DFT results

We ran PBE0-D3(BJ) on r²SCAN+rVV10 geometries on one NH3 molecule in BSG oxide with a 4:15 B-to-Si atomic ratio (simulation cell Si30B8O72) (at one cell's lowest site, centred 2.09 Å from the nearest atom of the undisturbed glass, closest contact N to B 1.65 Å) (remark: not checked against measurements; the glass is a bond-switching model) and found that its solution energy (from the free gas, negative if bound) is -1.07 eV.

When Sc replacing Ni in trigonal Al3Ni2 [P-3m1] (rich limits set by the pure elements or spontaneous vacancies, ignoring other compounds) is calculated with optB86b-vdW on r²SCAN geometries (remark: not checked against measurements; may not be converged with the cell's size), the solution energy (Ni-rich, Sc from bulk Sc) is 3.21 eV and the solution energy (Al-rich, Sc from bulk Sc) is 1.66 eV.

We ran PBEsol on rescaled r²SCAN geometries on an Ar interstitial defect in trigonal Ta2N [P-31m] (most stable site, Ar taken from Ar gas) (remark: not checked against measurements; the lowest interstitial has a host atom off its site, which may take a high barrier to reach; in the undisturbed crystal it would dissolve less, bind to vacancies more strongly and perhaps move faster) and found that its solution energy (without zero-point energy) is 11.54 eV and its solution energy (with zero-point energy from r2SCAN) is 11.59 eV.

We ran RPBE on r²SCAN geometries on Sn replacing Si in hexagonal Pd2Si [P-62m] (the lowest of the inequivalent sites, rich limits set by the pure elements or spontaneous vacancies, ignoring other compounds) (remark: not checked against measurements) and found that its solution energy (Pd-rich, Sn from bulk Sn) is -1.56 eV and its solution energy (Si-rich, Sn from bulk Sn) is 0.42 eV.

We ran RPBE on r²SCAN geometries on Y on Si's site in RuSi [Pm-3m] (rich limits set by the pure elements or spontaneous vacancies, ignoring other compounds) (remark: not checked against measurements) and found that its solution energy (Ru-rich, Y from bulk Y) is 0.54 eV and its solution energy (Si-rich, Y from bulk Y) is 1.01 eV.

We ran PBEsol on r²SCAN geometries on an extra Ni atom in amorphous MgSiO3 (charge +3, Fermi level at mid-gap, mean over cells' lowest sites) (remark: not checked against measurements; a learned potential made the glass; charge or spin leaves the guest in some cells; an electronic state is unsure; the glass settled further in some cells; this method may prefer other sites) and found that its solution energy (against bulk Ni) is 5.31 eV and its solution energy (against a free Ni atom) is -0.15 eV.

When Pd replacing Al in tetragonal Al3Nb [I4/mmm] (the lowest of the inequivalent sites) is calculated with optB86b-vdW on r²SCAN geometries (remark: not checked against measurements), the solution energy (against bulk Pd and bulk Al) is -0.22 eV.

We ran RPBE on r²SCAN geometries on La replacing Al in cubic Al2Pt [Fm-3m] (remark: not checked against measurements; may not be converged with the cell's size) and found that its solution energy (against bulk La and bulk Al) is 1.32 eV.